Simulation summary

In4BAs2PSb2 (Cm), -1.6% biaxial strain in the (001) plane
functional: PBEsol
remark: without LO-TO splitting
top zone-centre optical mode: 580 cm^-1

orthorhombic PdP₂O₆ (Pmna, no. 53), [100] axis strained uniaxially by -1.5%
functional: PBEsol
lowest q = 0 optical phonon frequency ν_opt (minus sign if imaginary): 36.46 cm^-1

cubic HfAu₂Al (Fm3̄m, no. 225)
functional: HSE06
remark: doubtful: it includes the strain energy of another functional's geometry
ΔHf: -0.53 eV/atom

monoclinic PoTeSe₄ (P2/m, no. 10), sheared by +3.6% between the [100] and [010] axes
functional: PET-MAD-S 1.6+D3(BJ) (machine-learned potential)
lowest q = 0 optical phonon frequency ν_opt (minus sign if imaginary): 19.67 cm^-1

triclinic AgSb₃S₆ (P1̄, no. 2), lattice fixed to that of AgBi₃S₆
functional: r²SCAN
DOS near EF (about ±0.2 eV): 0.463 states/eV per atom

tetragonal Ba₂TaSnO₆ (P4/mmm, no. 123)
functional: r²SCAN
lattice parameter a: 4.153 angstrom
length of lattice vector c: 8.418 angstrom
density ρ: 7.668 g cm⁻³
mean nearest-neighbour (NN) spacing: 2.212 angstrom
shortest bond length from Sn to its first coordination sphere: 2.076 angstrom
maximum first-shell Sn–neighbour separation r_max: 2.252 angstrom

monoclinic Sr₂Ni₂Ru₂Si₃Ge (C2, no. 5)
functional: r²SCAN
mean atomic volume: 17.8 A^3/atom

orthorhombic CsRbSe₂ (Pmc2₁, no. 26)
functional: r²SCAN
lowest q = 0 optical phonon frequency ν_opt (minus sign if imaginary): 31.46 cm^-1
average electronic part of the relative permittivity: 4.003
directionally averaged long-wavelength refractive index: 2.001